First-principles data

Calculations on CH(ads) → C(ads) + H(ads) on Ru(0001) with RPBE//rev-vdW-DF2 (remark: not checked against measurements) yield a reaction energy (each species adsorbed separately) of 0.12 eV. Calculations on atomic F adsorbed on Al/Co-terminated CoAl(110) with detailed balance with unit sticking on rev-vdW-DF2 (remark: this method missed its lab check on binding energies) yield a log10 of the desorption rate constant in s⁻¹ (200 °C) of -35.7, a log10 of the desorption rate constant in s⁻¹ (300 °C) of -26.9 and a log10 of the desorption rate constant in s⁻¹ (400 °C) of -20.8. Calculations on (La,Ga):Hf₀.₅Zr₀.₅O₂, tetragonal P42/nmc, 6.25% La plus 6.25% Ga cation-site substitution with compensating vacancies on 3.12% of O sites (stress-free, one quasi-random Hf14Zr14La2Ga2O62 cell) with r2SCAN (remark: the same calculation in r2SCAN+rVV10 missed its lab check) yield an energy relative to the polar Pca21 phase of -21.3 meV per formula unit. With ωB97M-V//ωB97X-D3(BJ), we obtain for the gas-phase ion-pair formation e⁻ + SnMe3(CF3) → SnMe3⁺ + CF3⁻ + e⁻ (remark: not checked against measurements) a thermochemical threshold energy at 0 K of 7.59 eV. With rev-vdW-DF2//r²SCAN+rVV10, we obtain for the reaction HfCp(OMe)3 → Hf(C5H5)(OMe)2* + OMe* (with one of the surface's OH pulled off it and onto the Hf, so that the unit has no bond to the surface; HfCp(OMe)3 = (cyclopentadienyl)trimethoxohafnium) on Cu2O(100) with 5.6 bridging OH per nm² (a model of copper's native oxide) (1.43 nm² cell) (remark: not checked against measurements; a product has no bond to the surface, and might desorb) a reaction energy (from the separated reactants to the adsorbed products) of -0.95 eV. Calculations on the reaction BN(C(CH3)(NCH(CH3)2))(CH(CH3)2)* → iPr-amd* + B* on Cu(111) (iPr-amd: N,N'-diisopropylacetamidinate) with rev-vdW-DF2 yield a B-N distance in the transition state (breaking bond) of 2.53 Å, a magnitude of the transition state's imaginary frequency (rigid slab) of 65 cm-1, a net Bader charge on the adsorbate in the transition state of -0.41 e and a zero-point correction to the forward barrier of -0.06 eV. With HSE06 + Boltzmann transport with a constant relaxation time, we obtain for Chevrel-phase YMo₆Se₈ (r2SCAN structure) (remark: the same calculation in r2SCAN missed its lab check on Hall coefficients for a constant mean free path; the mean Hall coefficient's sign depends on the scattering that is assumed; so anisotropic that a polycrystal's value can lie far from the mean) an ordinary weak-field Hall coefficient at 295 K (negative if electron-like) (field along a) of 14.0 ×10⁻¹⁰ m³/C, an ordinary weak-field Hall coefficient at 295 K (negative if electron-like) (field along c) of -36.4 ×10⁻¹⁰ m³/C and an ordinary weak-field Hall coefficient at 295 K (negative if electron-like) (averaged over directions) of -2.81 ×10⁻¹⁰ m³/C. Calculations on the gas-phase reaction InCl2(NHEt) → InHCl2 + HN=CHMe with PBE0-D3(BJ) (remark: not checked against measurements) yield a reaction enthalpy at 298 K of 97.3 kJ/mol and a reaction entropy at 298 K and 1 bar of 159 J/(mol K). Calculations on monoclinic (P21/c) HfO2 with N on 1.56% of the anion sites and F on 1.56% of the anion sites (stress-free, Hf32O62NF cell) with r2SCAN (remark: not checked against measurements) yield a mean optical permittivity of 4.56. With PBE0-D3(BJ)/SMD//B3LYP-D4, we obtain for the OH⁻-induced splitting of the Si–Si linkage in Si(SiH₃)₂(OH)-SiH₃ (a molecular model of silicon) in water with N(CH₃)₄⁺ present (3 further explicit waters, etchant at 1 mol/L, its parts already together, associative path) (remark: this method missed its lab check; the change with temperature is unreliable) a log10 of the Eyring rate per bond in s⁻¹ (80 °C, 1 mol/L of preassociated etchant) of 4.4. With optB88-vdW//rev-vdW-DF2, we obtain for the reaction SiH3N(C(CH3)(NCH(CH3)2))(CH(CH3)2)* → iPr-amd* + SiH3* on Ni/Si-terminated NiSi(111) (iPr-amd: N,N'-diisopropylacetamidinate) (remark: not checked against measurements) a reaction energy (each species adsorbed separately) of -1.37 eV. With r²SCAN on r²SCAN+rVV10 geometries, we obtain for a surface Cl atom (bonded to Al of the adsorbate; 3.0 Å above the adsorbate-free surface's top heavy atom) beside reacted AlMe3 (split into C2H6AlCl (with Cl from the slab, with no bond to the surface) and CH3 (on Si)) on Cl-terminated Si(111) (one Cl per top-layer Si atom) (coverage 0.87 per nm²) (remark: other products may be lower) a Bader charge of Cl (ground state) of -0.82 e and a Bader charge of Cl (with the core hole, counting its charge) of 0.01 e. With rev-vdW-DF2, we obtain for Pt₅P₂ (platinum phosphide) (C2/c) (remark: not checked against measurements) a harmonic free energy of formation at 200 °C (from solid Pt and black phosphorus) of -0.373 eV/atom, a harmonic free energy of formation at 300 °C (from solid Pt and black phosphorus) of -0.372 eV/atom and a harmonic free energy of formation at 400 °C (from solid Pt and black phosphorus) of -0.371 eV/atom. With r²SCAN with semicore states, we obtain for an O atom (bonded to 3 In at 2.02 to 2.11 Å) in a-InGaZnO (In:Ga:Zn = 5:1:3) (defect-free, quenched sample 2) (remark: such values missed their lab check; a learned potential made the glass) a quadrupole coupling C_Q of ¹⁷O of 4.27 MHz. Calculations on the reaction AlCl₃(PH₃)(g) → AlCl₂(PH₃)(g) + Cl(g) with r²SCAN-D4//ωB97X-D3(BJ) (remark: not checked against measurements) yield a bond dissociation energy at 0 K of 5.08 eV. Calculations on the gas-phase dissociative electron attachment e⁻ + GeMe3(OSiH3) → GeMe3 + SiH3O⁻ with r²SCAN-D4//ωB97X-D3(BJ) (remark: not checked against measurements) yield a thermochemical threshold energy at 0 K of 1.50 eV. With LAK on r²SCAN geometries, we obtain for an In atom (bonded to 4 O at 2.00 to 2.11 Å) (the lower in coupling of 2 such) in a-InGaZnO (In:Ga:Zn = 2:1:2) (defect-free, quenched sample 1) (remark: such values missed their lab check, which had only other elements; a learned potential made the glass) a quadrupole coupling C_Q of ¹¹⁵In of -250 MHz. With DLPNO-CCSD(T)/CBS//B3LYP-D4 plus ωB97M-V/SMD solvation, we obtain for W–O bond cleavage in WO₂(OH)-OWO₂OH (a cluster model of WO₃) by HF in aqueous solution (3 further explicit waters, etchant at 1 mol/L, a path on which the metal first binds the new group) (remark: this method missed its lab check; in ωB97M-V/SMD it lies below a neighboring minimum, so is no barrier from that side; includes the metal's uptake of water; the metal may hold too few waters; forms with a further bridge, which can be much lower, were left out) a Gibbs energy of the first transition state relative to the separated reactants (W-F forms, 25 °C) of -4.7 kJ/mol. With r2SCAN, we obtain for an O atom (bonded to 1 Ga and 3 Zn; 2.53 Å from the defect) at an O vacancy holding two H (charge 0; as two H on metals; the missing O was bonded to 1 In, 1 Ga and 2 Zn; nearest metals Ga at 1.8 Å, Zn at 2.0 Å, In at 2.2 Å, Zn at 2.3 Å and In at 3.6 Å) in amorphous InGaZnO₄ cooled from the melt at 270 K/ps (remark: not checked against measurements; a learned potential made the glass; with the core hole its sign may differ) an initial-state O 1s binding-energy shift (relative to its element's mean in the defect-free film) of 0.16 eV and an initial-state O 1s binding-energy shift (relative to the same atom without the defect) of -0.08 eV. Calculations on RhCp(CO)2 + N₂H₄ thermal ALD of Rh on an Rh(111) substrate (doses: 10 Pa for 2 s then 100 Pa for 10 s, with 5 s purges) with a mean-field microkinetic model on RPBE//rev-vdW-DF2 (worse than guessing on published processes) (remark: this model missed its lab check; the model has no sink for the precursor's carbon, so any that stays limits growth; no growth of Rh, with solid C favoured; that may be false, as this functional puts deposition too far uphill) yield a net Rh growth per cycle (100 °C) of 0.00 atoms/nm², a net Rh growth per cycle (200 °C) of 0.00 atoms/nm² and a net Rh growth per cycle (300 °C) of 0.12 atoms/nm². Calculations on gaseous Hf(OiPr)2⁻ (doublet, anion of: diisopropoxohafnium) with ωB97X-D3(BJ) yield a zero-point energy of 5.299 eV. With r²SCAN + T-matrix and Boltzmann transport, we obtain for P-site S in zinc-blende GaP (charge +1, no free-carrier scattering) (remark: this method missed its lab check on dopants that give free carriers; the defect's scattering is probably a little low) a lattice thermal conductivity at 300 K (1e17 defects/cm³) of 104 W/(m K), a lattice thermal conductivity at 300 K (1e18 defects/cm³) of 103 W/(m K), a lattice thermal conductivity at 300 K (1e19 defects/cm³) of 100 W/(m K), a lattice thermal conductivity at 300 K (1e20 defects/cm³) of 81.0 W/(m K) and a lattice thermal conductivity at 300 K (1e21 defects/cm³) of 42.0 W/(m K). Calculations on Ga–Sb bond cleavage in Ga(OH)₂(H₂O)-SbH₂ (a cluster model of GaSb) by HCl in aqueous solution (3 further explicit waters, etchant at 1 mol/L, its parts already together, a path on which the metal first binds the new group) with r²SCAN-D4/SMD//B3LYP-D4 (remark: this method missed its lab check; includes the metal's uptake of water; the metal may hold too few waters) yield a Gibbs energy of the reactant complex relative to the separated reactants (25 °C) of -32.5 kJ/mol, a Gibbs energy of the first transition state relative to the separated reactants (Ga-Cl forms, 25 °C) of -11.6 kJ/mol, a Gibbs energy of the first intermediate relative to the separated reactants (with the bond whole and a new group other than water on the metal, 25 °C) of -51.4 kJ/mol, a Gibbs energy of the second transition state relative to the separated reactants (2 H transfers, 25 °C) of 39.4 kJ/mol, a Gibbs energy of the second intermediate relative to the separated reactants (with the bond whole and a new group other than water on the metal, 25 °C) of 17.7 kJ/mol and a Gibbs energy of the third transition state relative to the separated reactants (Ga-O forms and Ga-Sb breaks, 25 °C) of 24.7 kJ/mol. Calculations on the gas-phase reaction SnH3(OEt) → SnH3 + OEt with CCSD(T)//PBE0-D3(BJ) (remark: not checked against measurements) yield a bond dissociation enthalpy at 298 K of 329.0 kJ/mol. Calculations on the electron-impact fragmentation of MoO₂FCl gas into the cation MoO₂F⁺ and the atomic anion Cl⁻ with CCSD(T)//ωB97X-D3(BJ) (remark: not checked against measurements; some of this molecule's thresholds have a large triples correction) yield a thermochemical threshold energy at 0 K of 10.22 eV. Calculations on a pair of neutral Ne and Co atoms in vacuum (lowest electronic state found, classical scattering by the repulsive part of the potential, Co striking Ne at rest, by laboratory energy) with scalar-relativistic r²SCAN (remark: not checked against measurements) yield a nuclear stopping cross section (at 392 eV) of 375 eV Å², a nuclear stopping cross section (at 1176 eV) of 627 eV Å², a nuclear stopping cross section (at 3920 eV) of 995 eV Å² and a nuclear stopping cross section (at 11761 eV) of 1380 eV Å². With HSE06, we obtain for Al-site Cr in ordered In₀.₇₅Al₀.₂₅As (P-43m) (an ordered alloy) a distance from the Cr atom to its nearest neighbour, As (charge +1) of 2.44 Å, a displacement of the Cr atom from the lattice site (charge +1) of 0.01 Å, a distance from the Cr atom to its nearest neighbour, As (charge 0) of 2.48 Å, a displacement of the Cr atom from the lattice site (charge 0) of 0.11 Å, a distance from the Cr atom to its nearest neighbour, As (charge -1) of 2.52 Å and a displacement of the Cr atom from the lattice site (charge -1) of 0.00 Å. Calculations on gaseous Hf(OiPr)4 with PBE0-D3(BJ) yield a Hf-O distance (centre to ligand) of 1.918 Å, an intrinsic atomic orbital charge on the central Hf of 1.54 e and a Bader charge on the central Hf of 2.68 e. Calculations on O in an interstitial position in c-BN (neutral, 1e20 defects/cm³) with PBEsol (partly with r²SCAN force constants) + T-matrix and Boltzmann transport (remark: the same calculation in r2SCAN missed its lab check; from a small supercell, whose images affect the defect strongly) yield a mean phonon-defect scattering rate (3 THz) of 0.42 ns⁻¹, a mean phonon-defect scattering rate (4 THz) of 1.9 ns⁻¹, a mean phonon-defect scattering rate (6 THz) of 85 ns⁻¹, a mean phonon-defect scattering rate (8 THz) of 54 ns⁻¹, a mean phonon-defect scattering rate (12 THz) of 87 ns⁻¹ and a mean phonon-defect scattering rate (16 THz) of 95 ns⁻¹. Calculations on an O atom (bonded to 1 In and 2 Ga; 3.25 Å from the defect) at interstitial H (charge +1; as a hydroxyl; nearest metals Ga at 2.4 Å, In at 2.6 Å, In at 2.7 Å, In at 2.9 Å and In at 3.0 Å) in a-InGaZnO (In:Ga:Zn = 1:2:1) with r2SCAN (remark: such values missed their lab check; a learned potential made the glass) yield a quadrupole coupling C_Q of ¹⁷O of 4.51 MHz and a field-gradient asymmetry η of 0.53. With r²SCAN+rVV10//rev-vdW-DF2, we obtain for the elementary step SiBr₃CH₃* + * → SiBr₃* + CH₃* on tetragonal MoSi₂(112) with Si termination (remark: not checked against measurements) a reaction energy (each species adsorbed separately) of -1.28 eV. Calculations on the reaction IMe → C5H7N2* + H* (by C-H scission, with the H going to the surface's N; IMe = 1,3-dimethylimidazol-2-ylidene) on clean TiN(100) (1.16 nm² cell) with optB88-vdW//r²SCAN+rVV10 (remark: not checked against measurements) yield a reaction energy (from the separated reactants to the adsorbed products) of -0.71 eV.